r2SCAN run on (11-20)-oriented hexagonal-diamond germanium surface (P6_3/mmc), 6.0 Å film with H-terminated surfaces (remark: doubtful: it includes the strain energy of another functional's geometry) finished: E_surf with the bulk solid and H2 molecules as reference states = 0.360 J/m^2
PET-OMat-S (machine-learned potential) run on (110)-oriented zinc blende Sn0.5Ge0.5 surface, 4.3 Å film with H-terminated surfaces finished: E_surf with the bulk solid and H2 molecules as reference states = 0.322 J/m^2
PBEsol run on wurtzite SiGe (P63mc), (10-10) surface, 6.8 Å film, hydrogen-capped finished: E_surf with the bulk solid and H2 molecules as reference states = 0.238 J/m^2
SCAN run on Si (silicon), (001)-oriented surface, 6.8 Å film with H-terminated surfaces (remark: doubtful: it includes the strain energy of another functional's geometry) finished: E_surf with the bulk solid and H2 molecules as reference states = 0.440 J/m^2